Calculations on the gas-phase dissociative ionization e⁻ + MgH(OMe) → MgH + OCH3⁺ (rearranged) + 2 e⁻ with PBE0-D3(BJ)//ωB97X-D3(BJ) (remark: not checked against measurements) yield a thermochemical threshold E_th(0 K) of 11.22 eV.
Calculations on the gas-phase electron-impact dissociative ionization TiOCl₂ + e⁻ → O⁺ + TiCl₂ + 2e⁻ with PBE0-D3(BJ)//ωB97X-D3(BJ) (remark: not checked against measurements) yield a thermochemical threshold E_th(0 K) of 20.14 eV.
With CCSD(T)//ωB97X-D3(BJ), we obtain for the gas-phase ion-pair formation e⁻ + nBuNH2 → nBu⁺ (rearranged) + NH2⁻ + e⁻ (parent molecule: butylamine) (remark: not checked against measurements) a thermochemical threshold E_th(0 K) of 10.00 eV.
Calculations on the gas-phase dissociative ionization e⁻ + AlCl2(OEt) → AlCl2⁺ + OEt + 2 e⁻ with CCSD(T)//ωB97X-D3(BJ) (remark: not checked against measurements; a structure keeps a stray imaginary mode) yield a thermochemical threshold E_th(0 K) of 12.75 eV.
With CCSD(T)//ωB97X-D3(BJ), we obtain for the gas-phase ion-pair dissociation e⁻ + MoOF₃ → MoF₃⁺ + O⁻ + e⁻ (remark: not checked against measurements; some of this molecule's thresholds have a large triples correction) a thermochemical threshold E_th(0 K) of 14.22 eV.
With PBE0-D3(BJ)//ωB97X-D3(BJ), we obtain for electron-impact cracking of WH₂F gas to WHF⁺ + H + 2e⁻ (remark: not checked against measurements) a thermochemical threshold E_th(0 K) of 11.29 eV.
With CCSD(T)//ωB97X-D3(BJ), we obtain for ion-pair production in the gas phase (e + CF₃CF=CH₂ → CF₃CCH₂⁺ + F⁻ + e) (parent molecule: 2,3,3,3-tetrafluoropropene) (remark: not checked against measurements) a thermochemical threshold E_th(0 K) of 11.21 eV.
With PBE0-D3(BJ)//ωB97X-D3(BJ), we obtain for the gas-phase ion-pair formation e⁻ + ZrCl3(NEt2) → ZrCl2(NEt2)⁺ (rearranged) + Cl⁻ + e⁻ (remark: not checked against measurements) a thermochemical threshold E_th(0 K) of 7.91 eV.
With B2GP-PLYP-D3(BJ)//ωB97X-D3(BJ), we obtain for the gas-phase electron-impact dissociative ionization RuF(OH) + e⁻ → OH⁺ + RuF + 2e⁻ (remark: not checked against measurements) a thermochemical threshold E_th(0 K) of 17.05 eV.
Calculations on the gas-phase dissociative electron attachment e⁻ + W(OMe)2 → W(OMe)⁻ + OCH3 with B2GP-PLYP-D3(BJ)//ωB97X-D3(BJ) (remark: not checked against measurements; a ground state's spin is unsure) yield a thermochemical threshold E_th(0 K) of 4.72 eV.
Calculations on the gas-phase dissociative electron attachment e⁻ + Sb(SiH3) → Sb⁻ + SiH3 with CCSD(T)//ωB97X-D3(BJ) (remark: not checked against measurements) yield a thermochemical threshold E_th(0 K) of 1.08 eV.
Calculations on the gas-phase dissociative ionization e⁻ + SeHEt → SeEt + H⁺ + 2 e⁻ with ωB97M-V//ωB97X-D3(BJ) (remark: not checked against measurements) yield a thermochemical threshold E_th(0 K) of 16.61 eV.
With r²SCAN-D4//ωB97X-D3(BJ), we obtain for the gas-phase ion-pair formation e⁻ + SnH(OMe) → SnH⁺ + OCH3⁻ + e⁻ (remark: not checked against measurements) a thermochemical threshold E_th(0 K) of 9.21 eV.
Calculations on the gas-phase dissociative ionization e⁻ + MoO(OEt) → MoO⁺ + OEt + 2 e⁻ with CCSD(T)//ωB97X-D3(BJ) (remark: not checked against measurements; some of this molecule's thresholds have a large triples correction; a ground state's spin is unsure; a structure keeps a stray imaginary mode) yield a thermochemical threshold E_th(0 K) of 12.05 eV.
Calculations on the reaction SnH₃(OH)(g) + e⁻ → SnH₃⁺(g) + OH(g) + 2e⁻ with PBE0-D3(BJ)//ωB97X-D3(BJ) (remark: not checked against measurements) yield a thermochemical threshold E_th(0 K) of 11.33 eV.
Calculations on the electron-attachment-induced cleavage of vapor-phase MoH₂F₃ into neutral MoH₂F₂ and the atomic fluorine anion with ωB97M-V//ωB97X-D3(BJ) (remark: not checked against measurements; a ground state's spin is unsure) yield a thermochemical threshold E_th(0 K) of 0.98 eV.
Calculations on the gas-phase dissociative ionization e⁻ + CoCp(N2) → CoCp⁺ + N2 + 2 e⁻ with PBE0-D3(BJ)//ωB97X-D3(BJ) (remark: not checked against measurements) yield a thermochemical threshold E_th(0 K) of 7.80 eV.
Calculations on the gas-phase ion-pair formation e⁻ + SnMe(NH2) → Sn(NH2)⁺ + CH3⁻ + e⁻ with ωB97M-V//ωB97X-D3(BJ) (remark: not checked against measurements) yield a thermochemical threshold E_th(0 K) of 9.00 eV.
With PBE0-D3(BJ)//ωB97X-D3(BJ), we obtain for the gas-phase ion-pair formation e⁻ + Si(OH)2(OEt)2 → Si(OH)(OEt)2⁺ + OH⁻ + e⁻ (remark: not checked against measurements) a thermochemical threshold E_th(0 K) of 10.19 eV.
With PBE0-D3(BJ)//ωB97X-D3(BJ), we obtain for the electron-attachment-induced cleavage of vapor-phase LuOCl into neutral LuO and the atomic chlorine anion (remark: not checked against measurements) a thermochemical threshold E_th(0 K) of 0.84 eV.
With B2GP-PLYP-D3(BJ)//ωB97X-D3(BJ), we obtain for the gas-phase dissociative electron attachment e⁻ + GeF2I2 → GeF2I + I⁻ (remark: not checked against measurements) a thermochemical threshold E_th(0 K) of -0.35 eV.
Calculations on the gas-phase dissociative ionization e⁻ + GaF2Cl → GaFCl⁺ + F + 2 e⁻ with PBE0-D3(BJ)//ωB97X-D3(BJ) (remark: not checked against measurements) yield a thermochemical threshold E_th(0 K) of 13.65 eV.
With PBE0-D3(BJ)//ωB97X-D3(BJ), we obtain for the gas-phase dissociative electron attachment e⁻ + GaH2Et → GaH2 + C2H5⁻ (remark: not checked against measurements) a thermochemical threshold E_th(0 K) of 3.28 eV.
Calculations on electron-impact cracking of RuCl(CO)₃ gas to Ru(CO)₃⁺ + Cl + 2e⁻ with B2GP-PLYP-D3(BJ)//ωB97X-D3(BJ) (remark: not checked against measurements) yield a thermochemical threshold E_th(0 K) of 11.03 eV.